Computed values

Compound, Space group, System, Method, Remark, Result
TiHf2NbO8, "Cm, no. 8", -1.2% strain applied along the [001] axis, SevenNet-l3i5 (machine-learned potential), -, "energy relative to the unstrained cell 1.198 meV/atom; uniaxial stress, positive in tension -2.371 GPa"
Cu7Pb, "I4/mmm, no. 139", at the lattice parameters of Fe7Pb, PBEsol, -, density of states within about 0.2 eV of the Fermi level 0.303 states/eV per atom; elastic constant C11 256.2 GPa; elastic constant C12 74.71 GPa; elastic constant C13 170.4 GPa; elastic constant C33 173.2 GPa
Ba3Sc4O9, "R-3, no. 148", -, PET-MAD-S 1.6+D3(BJ) (machine-learned potential), -, volume 14.2 Å³/atom
W3PtS6Se2, "C2/m, no. 12", -, rev-vdW-DF2, -, density of states within about 0.4 eV of the Fermi level 0.407 states/eV per atom
MnBeZn2S4, I-42m, -, r²SCAN, -, volume 18.7 Å³/atom
Sc4Ta2O11, "P-1, no. 2", -, r²SCAN, -, hole mass (harmonic mean over directions) 1.509 m_e
MnCo3Al2, P-3m1, -, MS1, -, net moment 0.69 μB/atom
Rh, -, -, AM05, -, density of states within about 0.2 eV of the Fermi level 1.266 states/eV per atom; mean Fermi velocity 6.222 10⁵ m/s
TiFe2In, P4/mmm, -, PBEsol, -, elastic constant C12 91.54 GPa; elastic constant C13 143.1 GPa; elastic constant C33 235.8 GPa; elastic constant C44 115.0 GPa; largest spin moment on one atom 0.779 μB; magnetocrystalline anisotropy (positive for an easy axis) -0.024 meV/atom
YClAt2, "R3m, no. 160", at the lattice parameters of LaClAt2, rev-vdW-DF2, -, theoretical smallest direct gap 1.619 eV
RbTlAg2Te2, "P-3m1, no. 164", at the lattice parameters of RbKAg2Te2, HSE06, -, theoretical band gap 1.11 eV
Ca2Ag5Al2, "P4/mmm, no. 123", -, PBEsol, -, volume 20.2 Å³/atom
Co5CuAl4, "P4/mmm, no. 123", pressure: 5 GPa, vdW-DF2, doubtful, volume 11.7 Å³/atom
In2BPAs2, "Pm, no. 6", -, PET-OMAD-S (machine-learned potential), -, bulk modulus 60 GPa
Hf4NbCrN6, Amm2, -, PBEsol, -, energy of formation -1.48 eV/atom
NaLi2Y3S6, "C2/m, no. 12", -, PBEsol, -, volume 20.5 Å³/atom